Calculations on Ru at the Ti position in AlB2-type TiB2 (substituted fraction x = 1/8) with r²SCAN+SOC yield a near-Fermi-level density of states (DOS, window half-width ≈ 0.4 eV) of 0.241 states/eV per atom.

Calculations on SrPb2Te2Se (C2/m) with MACE-MPA-0 (machine-learned potential) yield a formation energy from the elements of -0.93 eV atom⁻¹.

Calculations on a neutral Ni-on-Hf antisite defect (15-fold site) in Hf5IrNi2 (Fmmm) (32-atom supercell) with r2SCAN meta-GGA yield an average outward displacement of the defect's nearest neighbors of -0.040 angstrom and a maximum host-atom displacement of 0.333 angstrom.

Calculations on Ir12CoRu2 (I4/m) with BEEF-vdW (remark: doubtful: it includes the strain energy of another functional's geometry) yield an excess enthalpy over a mechanical mixture of I4/m Ir4Co and I4/m Ir4Ru of 4.949 meV per atom.

With PET-OMat-S+D3(BJ) (machine-learned potential), we obtain for a neutral Se vacancy (next to 1 Cd and 3 Zn) in CdZn3S2Se2 (R3m) (32-atom cell, from the pure elements) a ΔE_f of 3.23 eV.

With r²SCAN+SOC, we obtain for Ti at the Ca position in Ca2CoC (I-42d) (substituted fraction x = 1/12) a near-Fermi-level density of states (DOS, window half-width ≈ 0.4 eV) of 0.601 states/eV per atom.

With GGA-PBEsol, we obtain for a neutral Ta-on-Nb antisite in TaNb4Ge3 (C2/c) (32-atom cell) a near-Fermi-level density of states (DOS, window half-width ≈ 0.4 eV) of 0.544 states/eV per atom.

Calculations on ZrTi3V2Si6 (Pm) with HSE06 hybrid DFT yield a near-Fermi-level density of states (DOS, window half-width ≈ 0.4 eV) of 0.476 states/eV per atom.